Computed values

Within DFT (r2SCAN), IrRhMn2Ti2Si2 [#115] is found to have a field gradient Vzz (Si) of 0.087 ×10²¹ V/m² and a field gradient's asymmetry (Si) of 0.74.